* wurtzite AlN doped with In (25% of all cation sites), with the dopants filling adjacent c-planes in sequence, stress-free, Al36In12N48 cell: GGA-PBEsol (remark: the same calculation in r2SCAN+rVV10 missed its lab check) ε∞,⊥ 5.30, high-frequency dielectric constant parallel to the c axis 5.63
* Ga-substituted wurtzite Al0.67Sc0.33N (16.7% cation-site substitution), (0001) film at +2% biaxial strain, one quasi-random Al24Sc16Ga8N48 cell: r2SCAN meta-GGA (remark: the same calculation in r2SCAN+rVV10 missed its lab check) ε∞,⊥ 5.20, high-frequency dielectric constant parallel to the c axis 5.46
* Zn-Hf co-doped wurtzite GaN with 16.7% Zn and 16.7% Hf on the cation sites, stress-free, one quasi-random Ga32Zn8Hf8N48 cell: DFT-LDA (remark: the same calculation in r2SCAN+rVV10 missed its lab check) ε∞,⊥ 6.36, high-frequency dielectric constant parallel to the c axis 6.58
* La-substituted wurtzite Al0.83Sc0.17N (16.7% cation-site substitution), stress-free, one quasi-random Al32Sc8La8N48 cell: DFT-LDA (remark: the same calculation in r2SCAN+rVV10 missed its lab check) ε∞,⊥ 6.08, high-frequency dielectric constant parallel to the c axis 6.15
* B-Gd co-doped wurtzite AlN with 12.5% B and 12.5% Gd on the cation sites, stress-free, one quasi-random Al36B6Gd6N48 cell: HSE06 hybrid DFT (remark: the same calculation in r2SCAN+rVV10 missed its lab check) ε∞,⊥ 4.65, high-frequency dielectric constant parallel to the c axis 4.74
* Sc-substituted wurtzite AlN (8.33% cation-site substitution), (0001) film at +2% biaxial strain, one quasi-random Al44Sc4N48 cell: GGA-PBEsol (remark: the same calculation in r2SCAN+rVV10 missed its lab check) ε∞,⊥ 4.82, high-frequency dielectric constant parallel to the c axis 5.06
* wurtzite Al0.67Sc0.33N with 2.08% Hf on the cation sublattice and 2.08% C on the anion sublattice, stress-free, one quasi-random Al31Sc16HfCN47 cell: r2SCAN+rVV10 (remark: this method missed its lab check) ε∞,⊥ 5.11, high-frequency dielectric constant parallel to the c axis 5.39
* Mg-Ta co-doped wurtzite GaN with 33.3% Mg and 16.7% Ta on the cation sites, stress-free, one quasi-random Ga24Mg16Ta8N48 cell: HSE06 hybrid DFT (remark: the same calculation in r2SCAN+rVV10 missed its lab check) ε∞,⊥ 5.18, high-frequency dielectric constant parallel to the c axis 5.41
* wurtzite AlN with Mg on 25% of the cation sites and Zr on 25% of the cation sites, stress-free, one quasi-random Al24Mg12Zr12N48 cell: GGA-PBEsol (remark: the same calculation in r2SCAN+rVV10 missed its lab check) ε∞,⊥ 5.72, high-frequency dielectric constant parallel to the c axis 6.07
* La-substituted wurtzite Al0.67Sc0.33N (16.7% cation-site substitution), (0001) film at +2% biaxial strain, one quasi-random Al24Sc16La8N48 cell: GGA-PBEsol (remark: the same calculation in r2SCAN+rVV10 missed its lab check) ε∞,⊥ 6.42, high-frequency dielectric constant parallel to the c axis 6.66
* wurtzite AlN doped with B (25% of all cation sites), with the dopants filling adjacent c-planes in sequence, stress-free, Al36B12N48 cell: r2SCAN meta-GGA (remark: the same calculation in r2SCAN+rVV10 missed its lab check) ε∞,⊥ 4.24, high-frequency dielectric constant parallel to the c axis 4.33
* Ga-substituted wurtzite AlN (16.7% cation-site substitution), stress-free, one quasi-random Al40Ga8N48 cell: r2SCAN meta-GGA (remark: the same calculation in r2SCAN+rVV10 missed its lab check) ε∞,⊥ 4.35, high-frequency dielectric constant parallel to the c axis 4.53